monoclinic PuK₂Cs₂O₆ (C2/m) by r2SCAN shifted to the HSE06 gap with spin–orbit coupling => refractive index n (λ → ∞) 1.83, ε_∞ 3.35, refractive index at a wavelength of 589 nm 1.91, birefringence in the long-wavelength limit 0.029, Δn(589 nm) 0.046, photon energy hν at the 1 per micron onset of direct absorption 2.35 eV
tetragonal Ga₄MnZnS₈ (P-4) by r2SCAN shifted to the HSE06 gap => refractive index n (λ → ∞) 2.30, ε_∞ 5.28, refractive index at a wavelength of 589 nm 2.39, birefringence in the long-wavelength limit 0.007, Δn(589 nm) 0.008, Abbe's number 19
tetragonal In₂HfSc (P4/mmm) by DFT (r2SCAN) => volume-normalized absorption cross section of a small nanosphere in water (400–700 nm) 14 μm²/μm³, volume-normalized absorption cross section of a small nanosphere in water (700–1350 nm) 7.5 μm²/μm³
monoclinic Au₂Ni₄Ge₇ (C2/m) by DFT (r2SCAN) => first-neighbor distance r(Ni–Ge) 2.37 angstrom, first-neighbor distance r(Au–Ge) 2.63 angstrom
triclinic C₁₁H₁₅N₃O₅ (P-1) by r2SCAN+rVV10 => elastic constant C45 0.0 GPa, elastic constant C46 0.0 GPa, elastic constant C56 -0.7 GPa
double perovskite InAgCs₂Br₆ by r2SCAN+rVV10 => Cs 5p PDOS per atom integrated over occupied states 6.0, DOS-weighted average of E − E_VBM over occupied Cs 5p states -7.10 eV, Ag 4d PDOS per atom integrated over occupied states 9.9, DOS-weighted average of E − E_VBM over occupied Ag 4d states -2.43 eV, In 5s PDOS per atom integrated over occupied states 0.9, DOS-weighted average of E − E_VBM over occupied In 5s states -6.25 eV
tetragonal RuThAsN (P4/nmm) by DFT (r2SCAN) => ε_2 at 0.5 eV excluding the intraband (Drude) term 1.4, ε_2 at 0.75 eV excluding the intraband (Drude) term 4.4, ε_2 at 1 eV excluding the intraband (Drude) term 4.4, ε_2 at 1.25 eV excluding the intraband (Drude) term 5.2, ε_2 at 1.5 eV excluding the intraband (Drude) term 7.6, ε_2 at 2 eV excluding the intraband (Drude) term 19
tetragonal Au₄PdNb₅ (P4/mmm) by DFT (r2SCAN) => niobium 4d density of states at the Fermi energy per eV per niobium atom 1.04, palladium 4d density of states at the Fermi energy per eV per palladium atom 0.28, gold 5d density of states at the Fermi energy per eV per gold atom 0.17
orthorhombic IrNi₃Sc₄ (Pmmm) by DFT (r2SCAN) => density of electronic states at ε_F 0.59 per eV per atom
tetragonal Pt₃MgLa₂P₄ (P-4m2) by DFT (r2SCAN) => P 3p PDOS per atom integrated over occupied states 3.7, occupied P 3p band center relative to the Fermi level -4.64 eV
Hf2Co5ZnB2 (P4/mbm) by DFT (r2SCAN) => first-neighbor distance r(Co–B) 2.08 angstrom, first-neighbor distance r(Hf–B) 2.49 angstrom, first-neighbor distance r(Co–Zn) 2.52 angstrom
rhombohedral Ca₃As₂O₈ (R-3m) by DFT (r2SCAN) => ab-plane hole mass 2.7 m_0, hole effective mass along c 5.3 m_0
Pt3AuSn6 (R-3m) by DFT (r2SCAN) => unscreened plasma energy of the conduction electrons 4.99 eV, minimum principal-axis bare plasma energy ħω_p,min 3.63 eV, lowest bulk plasmon energy 13.79 eV, localized surface plasmon resonance quality factor −ε_1/ε_2 at 633 nm 0.08, solar absorptivity of the opaque material 35 %, visible light transmittance of a 10 nm film 18 %
monoclinic VRa₂Cl₆ (P2₁/c) by r2SCAN+U+rVV10 => modulus of the V atomic spin moment with SO coupling 2.44 μB
tetragonal Sn₂Cu₄Ba (I4/mcm) by DFT (r2SCAN) => formation energy per atom -0.23 eV/atom
monoclinic In₉Ba₁₉N₉ (C2/m) by r2SCAN+rVV10 => N 2p PDOS per atom integrated over occupied states 4.7, occupied N 2p band center relative to the Fermi level -1.14 eV